Computed values

At the r2SCAN level, CoNiPd [C2/m] (remark: metallic, and in good metals electrons carry most of the heat) shows a K/μ of 2.53, a longitudinal wave speed cL of 5.50 km/s, a shear sound velocity of 2.80 km/s, a mean sound speed of 3.14 km/s, a ΘD of 406 K and a minimum lattice thermal conductivity of 1.2 W m-1 K-1. According to r²SCAN+rVV10, Zr5P2S4 [R-3m, no. 166] (remark: metallic, and in good metals electrons carry most of the heat) has a K/μ of 1.95, a longitudinal wave speed cL of 5.00 km/s, a shear sound velocity of 2.76 km/s, a mean sound speed of 3.07 km/s, a ΘD of 341 K and a minimum lattice thermal conductivity of 0.81 W m-1 K-1. At the r2SCAN level, Heusler ScCo2Ga (remark: metallic, and in good metals electrons carry most of the heat) shows a K/μ of 1.36, a longitudinal wave speed cL of 5.38 km/s, a shear sound velocity of 3.28 km/s, a mean sound speed of 3.63 km/s, a ΘD of 456 K and a minimum lattice thermal conductivity of 1.2 W m-1 K-1. According to r2SCAN, Sc2Mn3Ni intermetallic [P63/mmc, no. 194] (remark: metallic, and in good metals electrons carry most of the heat) has a K/μ of 1.35, a longitudinal wave speed cL of 5.40 km/s, a shear sound velocity of 3.30 km/s, a mean sound speed of 3.64 km/s, a ΘD of 431 K and a minimum lattice thermal conductivity of 1.1 W m-1 K-1.